Formula  System  Functional  Bader net atomic charge on the reacting Mo atom, transition state [e]
clean molybdenum (110) surface  reaction H2 → H* + H* (dissociative adsorption), 1.12 nm² supercell  r2SCAN+rVV10  0.15